DFT results

monoclinic HfO2 (P21/c), Sn on Hf's site next to interstitial O, charge +1, spin 1/2, about C1 symmetry, nucleus: O with 1 O at 1.37 Å, 2 Hf at 2.16 to 2.26 Å and 1 Sn at 2.40 Å, 1.37 Å from the atom with the most spin by HSE06 hybrid DFT -> net p spin on the atom (in its PAW sphere) 0.126 electrons
α-quartz SiO2, pair made of B at the Si position and S at the O position, charge +2, spin 1/2, about C1 symmetry, nucleus: O with 1 B at 1.33 Å and 1 Si at 1.65 Å, 2.96 Å from the atom with the most spin by HSE06 hybrid DFT -> net p spin on the atom (in its PAW sphere) 0.012 electrons
BN (F-43m), Mg on B's site next to Mg on B's site, charge -1, spin 1/2, about C2v symmetry, nucleus: N with 4 B at 1.54 to 1.58 Å, 2.37 Å from the atom with the most spin, mean of 4 alike by HSE06 hybrid DFT -> net p spin on the atom (in its PAW sphere) 0.030 electrons
corundum (Al2O3), pair made of C at the O position and Y at the Al position, charge +3, spin 1/2, about C1 symmetry, nucleus: O with 1 C at 1.41 Å, 2 Al at 1.91 to 2.11 Å and 1 Y at 2.39 Å, 1.41 Å from the atom with the most spin by HSE06 hybrid DFT -> net p spin on the atom (in its PAW sphere) 0.045 electrons
rutile GeO2 (P42/mnm), As on Ge's site next to Si on Ge's site, charge 0, spin 1/2, about C2v symmetry, nucleus: O with 1 Si at 1.78 Å, 1 Ge at 1.93 Å and 1 As at 1.95 Å, 1.95 Å from the atom with the most spin, mean of 2 alike by HSE06 hybrid DFT (remark: this charge is never the stable one) -> net p spin on the atom (in its PAW sphere) 0.083 electrons
rutile SnO2, Ni at the Sn position, charge -1, spin 3/2, about D2h symmetry, nucleus: O with 1 Ni at 2.03 Å and 2 Sn at 2.03 to 2.04 Å, 2.03 Å from the atom with the most spin, mean of 4 alike by HSE06 hybrid DFT (remark: the ground state is unsure) -> net p spin on the atom (in its PAW sphere) 0.097 electrons
ordered Hf0.5Zr0.5O2 (Pc), pair made of Ga at the Hf position and Si at the Hf position, polar orthorhombic phase, Hf and Zr in alternate (001) planes, charge 0, spin 1/2, about C1 symmetry, nucleus: O with 1 Ga at 1.89 Å, 1 Zr at 2.15 Å and 1 Hf at 2.22 Å, 2.99 Å from the atom with the most spin by HSE06 hybrid DFT (remark: a lower, rearranged state exists) -> net p spin on the atom (in its PAW sphere) 0.014 electrons
tetragonal HfSiO4 (I4_1/amd), Y at the Hf position, charge 0, spin 1/2, about C1 symmetry, nucleus: O with 1 Si at 1.64 Å and 2 Hf at 2.14 to 2.26 Å, 2.66 Å from the atom with the most spin by HSE06 hybrid DFT (remark: the defect's images may have set the spin's place) -> net p spin on the atom (in its PAW sphere) 0.012 electrons
ZrSiO4 (I41/amd), La on Zr's site next to interstitial H, charge -1, spin 1/2, about C1 symmetry, nucleus: O with 1 Si at 1.61 Å and 2 Zr at 2.18 to 2.21 Å, 2.21 Å from the atom with the most spin by HSE06 hybrid DFT (remark: this charge is never the stable one) -> net p spin on the atom (in its PAW sphere) 0.004 electrons
anatase TiO2 (I4_1/amd), pair made of Al at the Ti position and H at an interstitial site, charge +1, spin 1/2, about Cs symmetry, nucleus: O with 3 Ti at 1.92 to 1.99 Å, 2.73 Å from the atom with the most spin, mean of 2 alike by HSE06 hybrid DFT (remark: a lower, rearranged state exists) -> net p spin on the atom (in its PAW sphere) 0.030 electrons
AlN, S at the N position, charge 0, spin 1/2, about Cs symmetry, nucleus: N with 4 Al at 1.86 to 1.90 Å, 1.88 Å from the atom with the most spin, mean of 2 alike by HSE06 hybrid DFT -> net p spin on the atom (in its PAW sphere) 0.027 electrons
bixbyite Y2O3, Bi at the Y position, charge -3, spin 1/2, on the Y site with 6 O at a mean 2.28 Å, about C1 symmetry, nucleus: O with 3 Y at 2.14 to 2.26 Å, 3.26 Å from the atom with the most spin by HSE06 hybrid DFT (remark: this charge is never the stable one) -> net p spin on the atom (in its PAW sphere) 0.009 electrons
ZnO, pair made of N at the O position and Na at the Zn position, charge +2, spin 1, about C1 symmetry, nucleus: O with 4 Zn at 1.93 to 1.98 Å, 3.15 Å from the atom with the most spin by HSE06 hybrid DFT -> net p spin on the atom (in its PAW sphere) 0.012 electrons
β-Ga2O3, pair made of Be at the Ga position and Cl at the O position, charge +1, spin 1/2, on the Ga site with 4 O at a mean 1.84 Å and the O site with 3 Ga at a mean 1.91 Å, about C1 symmetry, nucleus: O with 3 Ga at 1.88 to 2.03 Å, 2.31 Å from the atom with the most spin by HSE06 hybrid DFT -> net p spin on the atom (in its PAW sphere) 0.280 electrons
GaN, pair made of Li at the Ga position and Li at an interstitial site, charge 0, spin 1/2, about Cs symmetry, nucleus: N with 4 Ga at 1.93 to 1.95 Å, 2.98 Å from the atom with the most spin, mean of 2 alike by HSE06 hybrid DFT -> net p spin on the atom (in its PAW sphere) 0.042 electrons
c-In2O3, pair made of N at the O position and Zn at the In position, charge +1, spin 1/2, on the In site with 6 O at a mean 2.19 Å, about C1 symmetry, nucleus: O with 1 N at 1.37 Å, 1 Zn at 2.15 Å and 1 In at 2.49 Å, 1.37 Å from the atom with the most spin by HSE06 hybrid DFT -> net p spin on the atom (in its PAW sphere) 0.201 electrons
m-ZrO2, pair made of Ga at the Zr position and Ti at the Zr position, charge 0, spin 1/2, about C1 symmetry, nucleus: O with 3 Zr at 2.05 to 2.15 Å, 2.66 Å from the atom with the most spin by HSE06 hybrid DFT (remark: a lower, rearranged state exists) -> net p spin on the atom (in its PAW sphere) 0.020 electrons
beta-Si3N4, pair made of C at the Si position and Ge at the Si position, charge +1, spin 1/2, about C1 symmetry, nucleus: N with 3 Si at 1.74 to 1.75 Å, 2.79 Å from the atom with the most spin by HSE06 hybrid DFT -> net p spin on the atom (in its PAW sphere) 0.045 electrons